Simulation summary

compound  space group  theory  calculated band-gap energy [eV]  experiment
BaCaSn2O6  P4/mmm  hybrid DFT (HSE06)  3.07  -
LiMg2La  Fm-3m  hybrid DFT (HSE06)  0.00  -
Zr2SnS3Se3  P3m1  hybrid DFT (HSE06)  0.87  -
TeO2  Ima2  HSE06+D3  3.96  TeO2 (amorphous): optical gap 3.37 eV